1. tetragonal Ag3Au12Sn (space group P4/mmm): r²SCAN volume-specific absorption cross-section σ_abs/V of a small sphere in H₂O (400–700 nm) 27 μm²/μm³, volume-specific absorption cross-section σ_abs/V of a small sphere in H₂O (700–1350 nm) 1.7 μm²/μm³
2. ScRh2Al (space group P4/mmm): r²SCAN volume-specific absorption cross-section σ_abs/V of a small sphere in H₂O (400–700 nm) 16 μm²/μm³, volume-specific absorption cross-section σ_abs/V of a small sphere in H₂O (700–1350 nm) 6.2 μm²/μm³
3. CaScTaIr2 (space group I-4m2): r²SCAN volume-specific absorption cross-section σ_abs/V of a small sphere in H₂O (400–700 nm) 16 μm²/μm³, volume-specific absorption cross-section σ_abs/V of a small sphere in H₂O (700–1350 nm) 7.1 μm²/μm³
4. orthorhombic MgNiAs (space group Pnma): r²SCAN volume-specific absorption cross-section σ_abs/V of a small sphere in H₂O (400–700 nm) 13 μm²/μm³, volume-specific absorption cross-section σ_abs/V of a small sphere in H₂O (700–1350 nm) 11 μm²/μm³